compound	symmetry	system	method	remark	result
Sc2IrAg	Fm-3m	neutral Sc vacancy, 32-atom cell	r²SCAN	-	density of states within about 0.4 eV of the Fermi level 0.575 states/eV per atom
Ga3AlBAs5	Imm2	(100) surface, 3.8 Å film	HSE06	-	computed band gap 2.0 eV
GdCu2Ge2	I4/mmm	-	PBEsol	-	computed band gap 0.0 eV
Ta2TiCr3P3	Amm2	-	HSE06	-	formation energy -0.6 eV per atom
Hf6Ga2N	P4/mmm	-	PBEsol	-	volume 18 Å³ per atom
BaW2O6	C2/m	Nb substituting for W, 1 in 8	r2SCAN+rVV10	doubtful: it includes the strain energy of another functional's geometry	substitution energy -2.0 eV
ScGaN2	Cm	(010) surface, 6.7 Å film	HSE06	-	computed smallest direct gap 2.731 eV
CaSb2O4	C2/m	-	r2SCAN+D3(BJ)	-	hole mass (harmonic mean over directions) 1.531 m_e
HfZr3Co4	Pmmm	V_Zr[0] (site 2 of 2), 32-atom cell	r2SCAN+rVV10	-	density of states within about 0.4 eV of the Fermi level 0.895 states/eV per atom
(11-20)-oriented GaAlP2 surface	R-3m	5.8 Å film	HSE06	-	electron affinity 4.7 eV
CaZr4Zn5	P4/mmm	-	AM05	-	computed band gap 0.0 eV
Zr2CrIr2CuAl2	P-4m2	In_Ir (site 2 of 2), 1 in 8	r²SCAN	-	lattice constant a 4.485 Å; lattice constant c 6.355 Å; mean distance from the doped site to its 8 nearest neighbours 2.843 Å; change in volume per atom 1.488 %
(11-20)-oriented Ca2Cu2AsSb surface	P-6m2	8.6 Å film	HSEsol	-	computed smallest direct gap 1.228 eV
CaLa2ZrO6	R-3	-	PBEsol	-	hole mass (harmonic mean over directions) 1.955 m_e; shear modulus (Hill average) 56.11 GPa; Young's modulus (Hill average) 141.8 GPa; elastic constant C11 222.6 GPa; elastic constant C12 99.43 GPa
Sc2MoSi2	P4/mbm	(100) surface, 6.7 Å film	LDA	doubtful: it includes the strain energy of another functional's geometry	surface energy 2.5 J/m²
(001)-oriented Ag6Al surface	C2/m	12.6 Å film	r2SCAN+D3(BJ)-ATM	-	computed band gap 0.0 eV